Calculated properties

With PET-MAD-S 1.6+D3(BJ) (machine-learned potential), we obtain for HfTe2I2 in P-1 (remark: without LO-TO splitting) a highest Γ-point phonon frequency of 229 cm^-1.

With HSE06, we obtain for Co4Ta2Si3Ge in Amm2, no. 38 (at the lattice parameters of Co4V2Si3Ge) a calculated energy band gap of 0.0 eV.

With PBEsol, we obtain for VCu in P4/mmm, no. 123 a c44 of 116.0 GPa.

With LDA, we obtain for Ba3Cr2O8 in R-3m, no. 166 a magnetic moment per atom of 0.2 μB per atom.

With rev-vdW-DF2, we obtain for NbMoTe4 in P-3m1, no. 164 (ε_biax = -1% in the (0001) plane) a V/N of 26 Å^3/atom.

Calculations on Ti3Se5Te in R3, no. 146 with SevenNet-l3i5 (machine-learned potential) (remark: doubtful: it includes the strain energy of another functional's geometry) yield a formation energy per atom of -1.1 eV per atom.

With EAM (force field), we obtain for Ag8Pb in I4/mmm, no. 139 a c44 of 31.40 GPa, a Voigt-Reuss-Hill Poisson ratio ν_VRH of 0.400, a longitudinal sound speed in the polycrystalline material of 3.208 km s⁻¹, an aggregate shear-wave velocity V_S of 1.307 km s⁻¹ and a θ_D^el of 166.6 K.

Calculations on La2SbTe in Imma, no. 74 with PBEsol yield a calculated energy band gap of 0.0 eV.

With r2SCAN+D3(BJ), we obtain for C16H10ZnN4O2 in P-1, no. 2 (remark: doubtful: it relaxed to a cell whose proportions differ from the given one's by over 8%; without LO-TO splitting) a highest Γ-point phonon frequency of 3208 cm^-1.

With PBEsol, we obtain for AlB2-type TaB2 a c13 of 210.6 GPa, a c33 of 487.8 GPa, a c44 of 230.2 GPa, a Voigt-Reuss-Hill Poisson ratio ν_VRH of 0.226, a longitudinal sound speed in the polycrystalline material of 6.993 km s⁻¹ and an aggregate shear-wave velocity V_S of 4.160 km s⁻¹.

Calculations on 2H-BaNiO3 with PBEsol yield a formation energy per atom of -1.8 eV per atom.

Calculations on CH4N2Se in P-42_1m, no. 113 (ε_biax = +3% in the (001) plane) with DD-r2SCANH yield a calculated direct band gap of 6.657 eV.

With HSE06+D3, we obtain for C10H4N2S2 in P-1, no. 2 a cell parameter a of 3.886 Å, a unit-cell parameter b of 7.516 Å, a c lattice constant of 8.123 Å, a crystallographic density D_x of 1.543 g/cm3, a mean nearest-neighbor separation of 1.235 Å and a shortest N–X distance (X in the first shell) of 1.158 Å.

With PBEsol+DMFT, we obtain for LaCoSn6 in P4/mmm a long-time d-shell moment in the paramagnet (maximum over sites) of 0.299 Bohr magnetons, a largest instantaneous d-electron local moment of 1.371 Bohr magnetons and a quasiparticle mass enhancement of 1.163.

Calculations on CuMoSe4 in P1, no. 1 (P1 chemical order, 67% hetero-pairs) with PBEsol (remark: doubtful: a label or description may not fit the structure that was computed) yield a V/N of 19 Å^3/atom.

With PBEsol, we obtain for CaCuAs in P-6m2, no. 187 a min. optical phonon freq. at Γ (imag. as negative) of 109.7 cm^-1.